Calculations on Ga4N3F3 [C2] with PET-MAD-S 1.6 (machine-learned potential) yield a formation energy of -1.29 eV/atom.